Simulation summary

alpha-quartz SiO2 in No. 154, Al_Si–Zr_Si pair, overall spin moment 1 μB when the defect charge is 0, 0 μB when it is -1; HSE06 (remark: the pair isn't bound at some charges; such energies were too low in their lab check); vertical luminescence energy for conduction-band electron capture, initial defect charge 0 4.65 eV; E_opt (vertical), electron photoionization to the conduction band from charge -1 7.24 eV; vertical optical emission energy, defect to valence band, charge -1 before capture 0.59 eV; vertical photoionisation energy for hole release from charge state 0 3.17 eV
CH group replacing one Se atom in a suspended 1T-SnSe2 monolayer; r2SCAN+rVV10 (remark: such values missed their lab check); (2+/1+) double donor level above the valence band -0.48 eV; (2+/1+) double donor level below the conduction band 1.58 eV; CTL (+2/+1) w.r.t. vacuum -6.82 eV; (1+/1-) transition level above the valence band 0.46 eV; (1+/1-) transition level below the conduction band 0.65 eV; CTL (+1/-1) w.r.t. vacuum -5.88 eV
AlCl3(ads) → AlCl2(ads) + Cl(ads) on iPr-amd-precovered (1.2 nm⁻²) Al/Ni-terminated NiAl(110), 1.64 nm² cell, iPr-amd: N,N'-diisopropylacetamidinate; harmonic transition-state theory on RPBE//rev-vdW-DF2 (remark: the barrier may be too high, as the path starts above the reactants' lowest state; may be too fast, as any rise to the separated fragments isn't counted; the reactant is unbound in this method, so this means little); log10 of the forward rate constant in s⁻¹ at 200 °C 10.9; log10 of the forward rate constant in s⁻¹ at 300 °C 11.2; log10 of the forward rate constant in s⁻¹ at 400 °C 11.5
aqueous cleavage of the Si-C bond of Si(OH)2F-CH2SiH3 (a cluster model of SiC or SiCO) by water (helped by ethylenediamine), with 3 extra explicit water molecules and 1 M etchant, via an associative route; PBE0-D3(BJ)/SMD//B3LYP-D4 (remark: this method missed its lab check; the change with temperature is unreliable); log10 of the per-bond transition state theory rate in s⁻¹ at 80 °C in 1 M etchant -5.4
COOH adsorbed on Ru(0001) precovered with 2.9 PF3 per nm², 1.02 nm² cell; r2SCAN+rVV10//rev-vdW-DF2 (remark: the same calculation in rev-vdW-DF2 missed its lab check on clean surfaces); ΔE_f (vs. H2O(g), CH4(g), H2(g)) 1.06 eV; weakening of adsorption relative to the clean surface (positive if weaker) -0.04 eV
Nb2N in No. 162, Bi solute, Δμ_i ≤ 0 and vacancy E_f ≥ 0 as the only bounds on the rich limits, no limits from other compounds; optB86b-vdW on r2SCAN geometries (remark: the same calculation in r2SCAN missed its lab check; this route is in doubt); Nb-rich equilibrium activation enthalpy of diffusion via V_Nb, with its most stable site as the zero of energy 5.59 eV; equilibrium E_a for Nb-vacancy-assisted diffusion from the ground-state site, N-rich 4.01 eV
cubic BAs, As_B–V_B pair, charge -1, atom: B with 4 As at 2.05 to 2.08 Å, 3.4 Å from the defect; HSE06 ΔSCF on r2SCAN geometries (remark: such values missed their lab check, which had only other elements; one k-point can split like atoms by about 0.3 eV); change in boron 1s binding energy from its perfect-crystal value -0.70 eV
the gas-phase abstraction WH2Cp2 + F → WHCp2 + HF; transition-state theory with Eckart tunneling on r2SCAN-D4//ωB97X-D3(BJ) (remark: not checked against measurements; in ωB97M-V at 300 °C it's limited by collisions, so only an upper bound; overstated, as the saddle lies below the reactants; strong spin-orbit coupling is left out); log₁₀ of the second-order rate constant (cm³ molecule⁻¹ s⁻¹) in the infinite-pressure limit at 100 °C -9.3; log₁₀ of the second-order rate constant (cm³ molecule⁻¹ s⁻¹) in the infinite-pressure limit at 200 °C -9.2; log₁₀ of the second-order rate constant (cm³ molecule⁻¹ s⁻¹) in the infinite-pressure limit at 300 °C -9.2; log₁₀ of the second-order rate constant (cm³ molecule⁻¹ s⁻¹) in the infinite-pressure limit at 400 °C -9.2
amorphous Ta2O5 between TiN(001) electrodes with 5.2 more O per nm², N vacancy (in the electrode's outer plane; nearest its centre are Ti at 2.1 Å, Ti at 2.3 Å and Ti at 2.3 Å) in a stack; PBEsol on r2SCAN geometries (remark: atoms' shifts narrowly missed their lab check; one small model of the interface); defect-induced Ti 2p core-level binding-energy shift without final-state effects, for an individual atom 2.1 Å from the defect centre -0.17 eV; initial-state contribution to the defect-induced Ti 2p binding-energy shift ΔE_B, averaged over 2 atoms 2.3 Å from the defect center (algebraically lower of 2 distinct shifts at that distance) -0.29 eV; defect-induced ΔE_B(Ti 2p) (initial state, averaged over 2 atoms 2.3 Å from the defect center, higher of 2 distinct values there) -0.25 eV; defect-induced O 1s core-level binding-energy shift without final-state effects, for an individual atom 2.6 Å from the defect centre -0.05 eV; defect-induced O 1s core-level binding-energy shift without final-state effects, for an individual atom 2.7 Å from the defect centre -0.07 eV; defect-induced O 1s core-level binding-energy shift without final-state effects, for an individual atom 2.8 Å from the defect centre -0.10 eV
isolated Fe adatom at the B-type step (triangular microfacet) on Rh(111); transition-state theory on PBEsol (remark: the same calculation in r2SCAN+rVV10 missed its lab check on barriers); per-path rate constant for adatom hopping on the terrace at 25 °C 7.2e+08 s⁻¹; per-path rate constant for adatom hopping on the terrace at 100 °C 3.8e+09 s⁻¹; per-path rate constant for adatom hopping on the terrace at 250 °C 2.5e+10 s⁻¹; per-path rate constant for adatom hopping on the terrace at 400 °C 7.2e+10 s⁻¹
GeH3Cl···AlH2Cl product complex formed by gas-phase ligand exchange between GeH2Cl2 and AlH3, singlet spin state; ωB97X-D3(BJ); distance between the Al and Cl atoms that become bonded in the reaction 2.14 angstrom; Mayer bond order of the Al–Cl bond formed in the reaction 1.02
reaction in water in which the HO2⁻ anion oxidizes the Ge–H bond of the Ge cluster model Ge(GeH3)2(OH)-H, extra explicit H2O: 3, etchant: 1 mol/L, mechanism: one-step oxidation; r2SCAN-D4/SMD//B3LYP-D4 (remark: this method missed its lab check; another saddle is lower in this method; ωB97M-V's barriers for Ge and SiGe are far above those from measured etch rates); effective activation Gibbs energy at 25 °C (maximum rise above the lowest preceding minimum, reactants included) 70.1 kJ mol⁻¹; log10 of the per-bond transition state theory rate in s⁻¹ at 25 °C in 1 M etchant 0.5
interstitial In near the interface of a-SiO2 on a-InGaZnO4 (interface model 2), 0.6 Å inside a-SiO2 from interface 1, O coordination number 6 (q = +3) and 6 (q = +1); HSE06 (remark: one site in one model; one charge is only metastable; includes a wider rearrangement of the stack; not converged with the cell's size; this method missed its lab check; includes rebonding); vertical CTL (+2 → +3) referenced to the VBM of a-InGaZnO4 0.40 eV; reorganization energy in the final charge state, q = +2 → +3 2.63 eV; ΔQ between the relaxed geometries of charge states +3 and +2 15.5 amu^½ Å
wurtzite GaN in P63mc, B on Ga's site next to interstitial Ga, charge 0, spin 1/2, about Cs symmetry; PBEsol on HSE06 geometries; spin population summed over all B atoms 0.20 electrons; spin population summed over all Ga atoms 0.28 electrons; spin population summed over all N atoms 0.51 electrons
amorphous phase of Ta2O5, reaction Ta-O + HCl → Ta-Cl + H-O of one molecule with one Ta-O bond, for one representative 1.9 Å Ta–O bond, attacked Ta coordinated by 6 O, leaving O by 2 Ta, Ta–O–Ta angle 141°; r2SCAN+rVV10 (remark: a learned potential made the glass; other bonds change too; the molecule splits at another bond first; the attacked bond doesn't fully break); zero-point energy correction to the reaction energy (relative to the free gas and the empty glass) 0.17 eV
wurtzite AlN in No. 186, Be_Al–Mg_Al pair, charge -1, spin 1/2, about Cs symmetry, nucleus: Al with 4 N at 1.87 to 1.92 Å, 2.79 Å from the atom with the most spin; r2SCAN on HSE06 geometries (remark: the sign means little, as η is near 1); ²⁷Al nuclear quadrupole coupling constant (NQCC) 3.78 MHz
Ga2O3 (amorphous), Ga atom (bonded to 4 O at 1.81 to 1.95 Å), melt-quench model no. 5, without defects; HSE06 on r2SCAN geometries (remark: such values missed their lab check; a learned potential made the glass); C_Q(⁷¹Ga) -24.5 MHz
Pd_6 supported on the 0.5 ML (2×1) phase of O chemisorbed in the threefold hollows of W(110), not reacted with the substrate; r2SCAN+rVV10 (remark: this method missed its lab check; a larger cell may hold a lower, longer shape; the flat form isn't level); energy of the non-flat (heaped or upright) geometry referenced to the flat-lying geometry 1.29 eV
ordered Ga0.25Al0.75P in No. 215, Te_P, ordered alloy; HSE06 + a hydrogenic model with r2SCAN's band mass (remark: this method missed its lab check); (1+/0) donor level above the valence band 2.16 eV; (1+/0) donor level below the conduction band 0.15 eV
gaseous Co(OH)2, name: dihydroxocobalt; binary-encounter-Bethe (BEB) theory on G0W0 levels//ωB97X-D3(BJ) (remark: not checked against measurements); total cross section for ionization by electron impact at 70 eV 7.59 Å²; total cross section for ionization by electron impact at 100 eV 7.87 Å²; total cross section for ionization by electron impact at 200 eV 7.05 Å²; total cross section for ionization by electron impact at 500 eV 4.67 Å²; total cross section for ionization by electron impact at 1000 eV 3.00 Å²
amorphous Ga-Zn mixed oxide with a molar Ga-to-Zn ratio of 1:5, Ga atom (bonded to 4 O; to 5 O without the defect; 2.44 Å from the defect) at an O vacancy holding one H (charge +1; as H on metal; the missing O was bonded to 1 Ga and 2 Zn; nearest metals Zn at 1.7 Å, Zn at 1.9 Å, Ga at 2.4 Å, Zn at 2.8 Å and Zn at 2.8 Å); HSE06 on r2SCAN geometries (remark: such values missed their lab check; a learned potential made the glass); C_Q(⁷¹Ga) 19.0 MHz
amorphous In-Ga-Zn oxide (In:Ga:Zn = 2:3:1), O atom (neighbours Ga at 1.91 Å (which has 5 O), Ga at 1.92 Å (6 O), Ga at 1.96 Å (6 O)), defect-free, quenched sample 4, 1 eV broadening, energy scale calibrated to ZnO's measured peak; LAK with a full core hole on r2SCAN geometries (remark: not checked against measurements; a learned potential made the glass); O K-edge XAS peak cross-section (1st of 3 peaks) 1.19 Mb; O K-edge absorption cross section at the 2nd of 3 peaks 1.08 Mb; O K-edge XANES peak cross-section (peak 3 of 3) 0.78 Mb
Ga replacing As near the interface of Al2O3 on As-terminated GaAs(001), 1.5 Å into the GaAs from interface 2, the lower As-terminated (001) face of GaAs against Al2O3, at a site bonded to 1 Al + 1 As + 2 Ga; r2SCAN (remark: one site in one model; includes a wider rearrangement of the stack; the same calculation in HSE06 missed its lab check); (0/-1) charge transition level above the VBM of GaAs 0.36 eV
zinc-blende ZnTe, Cl_Te, overall spin moment 1 μB when the defect charge is 0, 0 μB when it is -1; HISS (remark: one charge is never the lowest (negative U); one vibration describes it poorly; such values missed their lab check); HR factor, q = 0, starting at the q = -1 geometry 64; effective mode energy in charge state 0, one-dimensional 0/-1 configuration coordinate 11 meV; effective mode energy in charge state -1, one-dimensional 0/-1 configuration coordinate 21 meV; photoluminescence linewidth at 0 K for recombination of a valence-band hole with the defect in charge state -1 0.16 eV
amorphous In-Zn mixed oxide with a molar In-to-Zn ratio of 2:1, O atom (bonded to 3 In; 2.75 Å from the defect) at interstitial H (charge -1; as H on metal; nearest metals Zn at 1.7 Å, In at 2.1 Å, In at 3.0 Å, Zn at 3.3 Å and In at 3.9 Å); LAK on r2SCAN geometries (remark: such values missed their lab check; a learned potential made the glass; usually not the lowest form at this charge); nuclear quadrupole coupling constant C_Q of ¹⁷O 4.42 MHz
gallium on the hafnium site near the interface of a-HfO2 on a-InGaZn4O7, 3.8 Å from interface 1 in a-HfO2, coordinated by 7 O; HISS (remark: one site in one model; a metastable level in HSE06; includes a wider rearrangement of the stack; involves a charge at which the stack's own anions bond to each other; not converged with the cell's size; its depth differs with its charge; the same calculation in HSE06 missed its lab check); defect level (+1/0) above E_V of a-InGaZn4O7 2.63 eV
free-standing h-BN monolayer with one B vacancy and one Si atom on its surface, translocation transition state; r2SCAN+rVV10; wavenumber of the guest's highest vibration in the harmonic approximation (sheet immobilised) 760 cm^-1; 2nd highest harmonic normal-mode frequency of the guest with all host atoms fixed 759 cm^-1; ν̃ of the 3rd highest guest mode (rigid sheet, harmonic, imaginary as negative) -1178 cm^-1
Ti2AlN in P63/mmc, Bi on Al's site; RPBE on r2SCAN geometries (remark: not checked against measurements); heat of solution of bismuth (references: bulk Bi and bulk Al) 1.06 eV
alpha-Al2O3, Y_Al–Y_Al pair, charge -1, spin 1/2, about C1 symmetry, nucleus: O with 2 Al at 1.79 to 1.94 Å and 2 Y at 2.08 to 2.18 Å, 2.08 Å from the atom with the most spin; HSE06; isotropic ¹⁷O hyperfine constant A_iso -0.52 MHz; ¹⁷O anisotropic hfi parameter (A∥ − a)/2 -3.69 MHz; ¹⁷O quadrupole coupling constant -4.42 MHz; EFG asymmetry parameter η 0.30; spin-up minus spin-down electron count in the atom's Voronoi cell 0.063 electrons; local p-channel spin population (PAW-sphere projection) 0.006 electrons
interstitial O in a-InGaZnO4 at a reduced density of 4.75 g/cm³, at a site where it rests at charge 0 as a peroxide ion, with O bonded to Ga at 1.90 Å, In at 2.28 Å, and O bonded to Zn at 2.15 Å, In at 2.25 Å, In at 2.26 Å; DD-PBE0 (remark: a learned potential made the glass; not checked against measurements, and a related check on crystals missed; a single hole may be bound too weakly; one site in one model; includes a lasting rearrangement of the glass; a lower form of another sort isn't counted); effective U of the defect -1.29 eV
ZrSi2 in Cmcm, O migration by the interstitial mechanism, at the highest saddle for diffusion in three dimensions, O next to 1 Si and 2 Zr; r2SCAN (remark: rough, from a coarse k-mesh); defect relaxation volume 14.7 Å³
amorphous Ga-Zn mixed oxide with a molar Ga-to-Zn ratio of 1:1, O atom (bonded to 1 Ga and 2 Zn; 3.76 Å from the defect) at an O vacancy (charge 0; the missing O was bonded to 1 Ga and 3 Zn; nearest metals Zn at 1.4 Å, Zn at 1.8 Å, Zn at 2.1 Å, Ga at 2.2 Å and Ga at 3.5 Å); LAK on r2SCAN geometries (remark: such values missed their lab check; a learned potential made the glass); nuclear quadrupole coupling constant C_Q of ¹⁷O 4.70 MHz